When Li2Si2O5 [Ccc2] is calculated with r2SCAN, quasi-harmonic to first order, the mean Grüneisen parameter at 300 K by r2SCAN is 0.71 and the thermal pressure coefficient at 300 K by r2SCAN is 1.63 MPa/K.